{"compound": "GeTiO4", "space_group": "Cmmm", "method": "PBE", "polycrystalline shear wave velocity [km s⁻¹]": 4.878, "Debye temperature derived from elastic moduli [K]": 743.1}
{"compound": "InAlPSb", "space_group": "#25", "method": "LDA", "polycrystalline shear wave velocity [km s⁻¹]": 2.614, "Debye temperature derived from elastic moduli [K]": 291.6}
{"compound": "SnGeSi₂O₈", "space_group": "#44", "method": "PBEsol", "polycrystalline shear wave velocity [km s⁻¹]": 4.810, "Debye temperature derived from elastic moduli [K]": 756.8}
{"compound": "wurtzite SiGe", "space_group": "#186", "method": "LDA", "polycrystalline shear wave velocity [km s⁻¹]": 3.822, "Debye temperature derived from elastic moduli [K]": 457.1}
{"compound": "Mg₃Bi", "space_group": "#221", "method": "LDA", "remark": "doubtful", "polycrystalline shear wave velocity [km s⁻¹]": 1.784, "Debye temperature derived from elastic moduli [K]": 209.5}
{"compound": "YNbO₄ (yttrium niobate)", "space_group": "#13", "method": "PBEsol", "polycrystalline shear wave velocity [km s⁻¹]": 3.514, "Debye temperature derived from elastic moduli [K]": 510.9}
{"compound": "PbSe (lead(II) selenide)", "space_group": "#194", "method": "vdW-DF-cx", "polycrystalline shear wave velocity [km s⁻¹]": 1.745, "Debye temperature derived from elastic moduli [K]": 187.2, "experiment": "PbSe (NaCl type, Fm-3m): transverse speed of sound = 1760 m/s; PbSe (cubic, Fm-3m): Debye temperature = 138 K (single crystal)"}
{"compound": "alpha-tungstic oxide", "space_group": "#129", "method": "PBE", "polycrystalline shear wave velocity [km s⁻¹]": 3.743, "Debye temperature derived from elastic moduli [K]": 510.9, "experiment": "WO3 (phase not stated): Debye temperature = 380 K (1 to 55 K, calorimetric, heat capacity)"}